First-principles data

## cubic BAs, C$_{As}$ center, charge -1, defect conc. 1E20 cm-3, w/o free-carrier scattering
HSE06 (partly with r2SCAN force constants) + T-matrix and Boltzmann transport results
remark: the same calculation in r2SCAN missed its lab check on dopants that give free carriers; from a small supercell, whose images affect the defect strongly
k$_{L}$ (T = 200 K): 315 W/m·K
k$_{L}$ (T = 400 K): 191 W/m·K
k$_{L}$ (T = 600 K): 149 W/m·K

## gas-phase reaction e + HfF$_{3}$ → HfF$_{2}$ + F⁺ + 2e
B2GP-PLYP-D3(BJ)//ωB97X-D3(BJ) results
remark: not checked against measurements; the spin-orbit correction may lower a closed shell slightly too much
thermodynamic threshold energy at 0 K: 24.06 eV

## Ag6 cluster adsorbed on clean GaN(10$\bar{1}$0), most favorable adsorption geometry found, cluster unreacted with the surface
GGA-PBEsol results
remark: the same calculation in r2SCAN+rVV10 missed its lab check; a larger cell may hold a lower, longer shape
E$_{b}$/n relative to isolated adatoms (positive = attractive): 0.79 eV
adatom detachment energy (one atom, final state an isolated adatom): 0.79 eV
per-atom energy with the bulk metal as zero: 0.75 eV
cohesive energy per atom of the adsorbed cluster, including its bonding to the surface, vs. free atoms (positive = bound): 2.34 eV
energy cost of dividing into two surface-bound clusters with 4 and 2 atoms: 0.69 eV
energy cost of dividing into two surface-bound clusters with 3 and 3 atoms: 0.90 eV

## O3-NiO$_{2}$
optB88-vdW//rev-vdW-DF2 results
remark: not checked against measurements
harmonic formation free energy at 200 °C relative to solid Ni and gaseous O$_{2}$ at 1 bar: -0.541 eV atom⁻¹
harmonic formation free energy at 300 °C relative to solid Ni and gaseous O$_{2}$ at 1 bar: -0.475 eV atom⁻¹
harmonic formation free energy at 400 °C relative to solid Ni and gaseous O$_{2}$ at 1 bar: -0.410 eV atom⁻¹

## amorphous phase of HfAl$_{2}$O$_{5}$, reaction Al-O + NH3 → Al-NH2 + H-O of one molecule with one Al-O bond, at one 1.83 Å bond picked for a low transition state and for a low product, with the attacked Al bonded to 4 O, and the leaving O to 2 Al and 1 Hf at angles of 109° and 132° to the bond, in the product
r2SCAN+rVV10 results
remark: a learned potential made the glass; other bonds change too
net Bader charge of the aluminum atom under attack: 2.48 e
AIM charge on the departing oxygen atom: -1.48 e
partial charge (Bader) on the molecule's N: -1.66 e
transferred-H Bader charge: 0.67 e

## loss of a C atom from CCCHCCHCC* to the Ru(10$\bar{1}$5) surface, leaving CCHCCHCC* + C*
optB88-vdW//rev-vdW-DF2 results
remark: the same calculation in rev-vdW-DF2 missed its lab check; the barrier may be too low, as DFT didn't follow the whole path
transition-state energy relative to the adsorbed reactant: 1.27 eV

## 2×1-reconstructed clean Si(001), reaction SiH3Cl(g) → SiH3* + Cl* (dissociative adsorption; the two halves go to facing atoms of two dimer rows) at whichever two nearby dimer atoms give the lowest path (bare Si and bare Si), surface cell area 2.36 nm²
rev-vdW-DF2//r2SCAN+rVV10 results
remark: not checked against measurements
precursor-state adsorption energy before reaction (negative = bound): -0.47 eV
E$_{rxn}$ at the most stable site found (product vs. separated reactants): -2.14 eV

## monoclinic ZrO$_{2}$ (P2$_{1}$/c, No. 14), Sr$_{Zr}$ center
HSE06 results
remark: the host's gap may be too narrow
(0/−2) level relative to the valence band maximum: 1.30 eV
(0/−2) level's depth below the conduction band minimum: 3.96 eV

## gaseous ReS2, name: rhenium disulfide
ωB97M-V//ωB97X-D3(BJ) results
ground state multiplicity M: 4

## cubic Sc2O3 (Ia-3), W on Sc's site, on the 8a site with 6 O neighbours at a mean 2.12 Å
r²SCAN results
shortest W–O bond length, q = -1: 2.12 Å
W dopant offset from the lattice site at q = -1: 0.27 Å

## amorphous 4:1:1 indium-gallium-zinc oxide, O atom (bonded to 3 In and 1 Zn; 3.02 Å from the defect) at an O vacancy holding one H (charge +1; as H on metal; the missing O was bonded to 3 In and 1 Ga; nearest metals In at 2.2 Å, In at 2.3 Å, Zn at 2.8 Å, In at 2.8 Å and Ga at 3.3 Å)
r²SCAN results
remark: not checked against measurements; a learned potential made the glass; without the cell's charged background, about 0.2 eV higher per unit of positive charge; with the core hole its sign may differ
initial-state O 1s core-level binding energy shift relative to the O average in the defect-free film: 0.08 eV
initial-state contribution to the O 1s binding energy shift, referenced to the same atom with no defect present: 0.12 eV

## a-SiO$_{2}$ with a surface OH coverage of 4.1 per nm², reaction [C4H12NSi]* + Mo(PhEt)2 → [C4H12NSi]Mo(PhEt)* + PhEt (Mo(PhEt)2 = bis(ethylbenzene)molybdenum) at a full inhibitor layer of bis(dimethylamino)dimethylsilane (bound by SiMe2(NMe2)2 + H* → SiC4H12N* + C2H7N; 2.1 per nm²), 1.45 nm² surface unit cell
optB88-vdW//r2SCAN+rVV10 results
remark: not checked against measurements; one patch of a glass that a learned potential made; the slab has a lower form
ΔE$_{r}$ for non-interacting reactants going to non-interacting products: 1.59 eV

## a-Al$_{2}$O$_{3}$/a-SiO$_{2}$ stack, Si atom (bonded to 3 O at 1.62 to 1.64 Å; 1.5 Å from the defect's centre; 5.5 Å into the amorphous SiO2 from the interface) at an O vacancy (charge 0; 5.9 Å into the amorphous SiO2 from the interface) in a stack
r2SCAN ΔSCF on HSE06 geometries results
remark: atoms' shifts narrowly missed their lab check; one small model of the interface; the frozen core made Si's shifts 12% too large in test molecules
Si 2p core-level shift relative to the same atom in the defect-free structure: -0.89 eV

## β-Si3N4(0001) with 6.0 NH2 and 6.0 NH per nm², surface N atom (bonded to 2 Si, and to Hf of the adsorbate; 1.4 Å below the adsorbate-free surface's top heavy atom) beside the adsorbed product of the step Hf-N-H* + WF6 → Hf-N-WF5* + HF (earlier: HfCl4 binds at N-H and loses Cl as HCl, then NH3 replaces the grafted group's Cl with NH2, releasing HCl (three times)), coverage 0.67 per nm²
r2SCAN ΔSCF on r2SCAN+rVV10 geometries results
remark: its lab check passed, but had no case like this; the product may have lower forms
binding energy E$_{b}$ of the nitrogen 1s level with respect to the vacuum level of the surface without adsorbates (calibrated to one measured line): 399.99 eV
N 1s core-level shift with respect to the substrate line: -0.43 eV
initial-state component of the N 1s binding energy shift with respect to the substrate line: -0.22 eV
final-state component of the N 1s CLS (referenced to the substrate line): -0.21 eV

## gas-phase EI fragmentation Si$_{3}$Cl$_{8}$ + e⁻ → [SiCl$_{3}$SiClSiCl$_{3}$]⁺ (rearrangement ion) + Cl + 2e⁻, parent molecule: octachlorotrisilane
B2GP-PLYP-D3(BJ)//ωB97X-D3(BJ) results
remark: not checked against measurements
thermodynamic threshold energy at 0 K: 11.94 eV

## 180° domain boundary on (10$\bar{1}$0) in wurtzite Ga$_{0.833}$B$_{0.167}$N, zigzag inversion domain boundary (IDB*), single random configuration of 216 sites
LDA on r2SCAN+rVV10 geometries results
remark: not checked against measurements
E$_{DW}$: 373 mJ/m²
mean domain-wall motion barrier (rigid planar wall, one step): 607 mJ/m²

## a-HfO$_{2}$ with a surface OH coverage of 6.7 per nm², reaction [C4H9S]* + Hf(MeCp)2Me(OMe) → Me* + [C4H9S]Hf(MeCp)2(OMe) (Hf(MeCp)2Me(OMe) = methoxo(methyl)bis(methylcyclopentadienyl)hafnium) at a full inhibitor layer of butanethiol (bound by BuSH + OH* → C4H9S* + H2O; 3.3 per nm²), less one molecule per cell,, supercell area 1.19 nm², p$_{gas}$ = 10 Pa
transition-state theory on rev-vdW-DF2//r2SCAN+rVV10 results
remark: not checked against measurements; one patch of a glass that a learned potential made; with estimated vibrations
common logarithm of the net per-site reaction rate in s⁻¹ at 150 °C, competition from other reactions ignored: -13.6
common logarithm of the net per-site reaction rate in s⁻¹ at 250 °C, competition from other reactions ignored: -11.8
common logarithm of the net per-site reaction rate in s⁻¹ at 350 °C, competition from other reactions ignored: -10.6

## p(2×2)-O/Ir(111) (0.25 ML, fcc hollow), surface Ir atom (bonded to 9 Ir, and to S of the adsorbate; 1.1 Å below the adsorbate-free surface's top heavy atom) beside intact adsorbed EtSH, coverage = 0.98/nm2
r2SCAN+rVV10 results
min. Ir-Ir bond distance: 2.72 Å
longest Ir–Ir bond: 2.78 Å
Ir(surface)-S(adsorbate) bond distance: 2.32 Å

## lone molybdenum adatom at a close-packed step on Mo(110) whose edge has silver in every second site
transition-state theory on r2SCAN+rVV10 results
remark: this method missed its lab check on barriers; the adatom is metastable, as it's lower once it enters or rearranges the surface; the slab's magnetism may be an artefact; the added element's arrangement is assumed
rate constant k(25 °C) per path for terrace hops: 11 s⁻¹
rate constant k(100 °C) per path for terrace hops: 2000 s⁻¹
rate constant k(250 °C) per path for terrace hops: 750000 s⁻¹
rate constant k(400 °C) per path for terrace hops: 2e+07 s⁻¹

## aqueous [Sn(HPO4)(H2O)3], distorted seesaw, singlet, ligand bound by 1 phosphoryl O, protonated at phosphoryl O; ligand, in any protonation state: phosphate
B3LYP-D4/C-PCM with no outer waters results
d(O–H) of the most positively charged hydrogen: 0.972 Å
zero-point energy correction: 263.6 kJ mol⁻¹
Sn coordination number: 4

## KRh2As2 (I4/mmm), r2SCAN structure
r2SCAN+SOC results
resistivity–mean free path product for transport along a, constant-λ approximation: 17.6 ×10⁻¹⁶ Ω m²
ρ₀λ product along c (constant mean free path approximation): 162 ×10⁻¹⁶ Ω m²
ρλ (constant λ, from direction-averaged σ): 25.1 ×10⁻¹⁶ Ω m²

## amorphous In-Ga-Zn oxide (In:Ga:Zn = 3:1:2), O atom (neighbours In at 2.05 Å (which has 5 O), In at 2.08 Å (5 O), In at 2.20 Å (6 O); 2.98 Å from the defect) at an O vacancy (charge +2; the missing O was bonded to 1 In, 1 Ga and 2 Zn; nearest metals Zn at 2.0 Å, Zn at 2.3 Å, In at 2.6 Å, Ga at 2.6 Å and In at 3.3 Å)
HSE06 on r2SCAN geometries results
remark: such values missed their lab check; a learned potential made the glass
¹⁷O quadrupolar coupling constant C_Q: -4.64 MHz
asymmetry parameter of the nuclear quadrupole interaction: 0.81

## gas-phase reaction MoCl5 + Si(NH2)(OSiH3)3 → Mo(NH2)Cl4 + SiCl(OSiH3)3, second reactant: a molecular model of an amino group on oxide; surface modeled: silicon oxynitride
ωB97M-V//ωB97X-D3(BJ) results
remark: not checked against measurements
Δ$_{r}$H(298 K): -56.6 kJ mol⁻¹
reaction Gibbs energy Δ$_{r}$G at 100 °C and 1 bar: -56.1 kJ mol⁻¹
reaction Gibbs energy Δ$_{r}$G at 200 °C and 1 bar: -55.5 kJ mol⁻¹
reaction Gibbs energy Δ$_{r}$G at 300 °C and 1 bar: -54.8 kJ mol⁻¹
reaction Gibbs energy Δ$_{r}$G at 400 °C and 1 bar: -54.0 kJ mol⁻¹

## the 180° domain wall on (11-20) in wurtzite InN, the armchair inversion boundary, at -2% biaxial strain across the polar axis
GGA-PBEsol results
remark: not checked against measurements; one structure has almost no gap
E$_{DW}$: 269.3 mJ/m²
domain-wall migration barrier per unit area: 252.6 mJ/m²

## Sn$_{3}$Sr$_{5}$ (I4/mcm, No. 140), r²SCAN geometry
HSE06 + Boltzmann transport with a constant mean free path results
remark: the same calculation in r2SCAN missed its lab check; the structure isn't fully relaxed; its Fermi surface is small, so slight doping could change this greatly
apparent carrier concentration from the magnitude of the mean Hall coefficient at 295 K: 0.0245 ×10²² cm⁻³
carrier Hall mobility normalised to a mean free path of 1 nm at 295 K: 3.85 cm² V⁻¹ s⁻¹

## Si(001)-(2×1):Cl, reaction GeH4(g) + Cl* → GeH3* + HCl(g) (exchange with a surface group; the two bonds swap partners) at a surface Ge atom next to Si, surface cell area 2.36 nm²
r2SCAN+rVV10 results
remark: not checked against measurements; includes a rearrangement after desorption
desorption energy of the gaseous product: -0.12 eV

## Ta (Im$\bar{3}$m, No. 229), Co$_{i}$ center
r²SCAN results
Co Bader charge: -1.32 e
magnetic moment on the Co atom: 0.0 μ_B
Ω$_{rel}$: 16.3 Å3
shortest Co-Ta interatomic distance: 2.19 Å

## [SbCl$_{4}$(H$_{2}$O)]- in aqueous media, square pyramidal, singlet
B3LYP-D4/C-PCM with 12 explicit outer waters results
Sb–Cl bond length (avg.): 2.604 Å
average antimony–water bond length: 2.606 Å
number of H-bonds donated by the solute to the outer waters: 2
number of hydrogen bonds accepted from outer-sphere water molecules: 6

## bulk wurtzite Al0.67Sc0.33N, ordered alloy with zigzag chains of the rarer cation, at -2% biaxial strain in its (0001) plane
r2SCAN+rVV10 results
remark: not checked against measurements
edge a of its 12-atom cell: 5.524 Å
edge b of its 12-atom cell: 5.544 Å
edge c of its 12-atom cell: 5.069 Å

## antipolar o-Hf$_{0.5}$Zr$_{0.5}$O$_{2}$ (Pbca) with 6.25% La cation substitution compensated by 1.56% vacancies on the O sublattice, -1% biaxial strain relative to the polar phase's (111) plane, lowest-energy orientation for this phase, one Hf$_{15}$Zr$_{15}$La$_{2}$O$_{63}$ SQS cell
r²SCAN results
remark: not checked against measurements
energy above the polar Pca2_1 film: -5.2 meV per formula unit

## amorphous 10:1:1 indium-gallium-zinc oxide, O atom (bonded to 3 In and 1 Zn; 3.79 Å from the defect) at interstitial H (charge -1; as a hydroxyl; nearest metals Ga at 2.4 Å, In at 2.4 Å, Zn at 2.6 Å, In at 2.8 Å and In at 3.1 Å)
LAK on r2SCAN geometries results
remark: such values missed their lab check; a learned potential made the glass; metals trap two of the electrons, and in HSE06 such forms are almost never as stable as charge +1; includes a lasting rearrangement of the glass
¹⁷O quadrupolar coupling constant C_Q: -0.87 MHz

## Cu(111) (clean surface), surface Cu atom (bonded to 9 Cu, and to Si of the adsorbate; level with the adsorbate-free surface's top heavy atom; one of 3 alike) beside reacted SiBr4 (split into Br3Si (on Cu) and Br (on Cu)), coverage = 1.14/nm2
r2SCAN on r2SCAN+rVV10 geometries results
remark: other products may be lower
ground-state Bader charge of Cu: -0.01 e
Bader charge of Cu with the core hole (hole charge included): 0.48 e
full span of initial-state Cu 2p3/2 XPS shifts within the set of like atoms (highest − lowest): 0.39 eV